LC-ωPBE-D3(BJ)/SMD//B3LYP-D4 with no outer waters predicts that the formation of [Y(C2H3O2)(H2O)6]²⁺ and 2 H2O from [Y(H2O)8]³⁺ and C2H3O2⁻ in aqueous solution (ligand, in any protonation state: acetate) (remark: the same calculation in ωB97M-V/SMD missed its lab check; the method's mean absolute error on like measurements is 8.8 log units) has a log stability constant (log₁₀ K) at 25 °C of 8.1.
r2SCAN-D4/SMD//B3LYP-D4 with no outer waters predicts that the reaction [Zn(H2O)6]²⁺ + C3H3N2⁻ ⇌ [Zn(C3H4N2)(OH)(H2O)3]⁺ + 2 H2O in aqueous solution (ligand, in any protonation state: pyrazole) (remark: the same calculation in ωB97M-V/SMD missed its lab check; the method's mean absolute error on like measurements is 8.8 log units) has a log stability constant (log₁₀ K) at 25 °C of 13.4.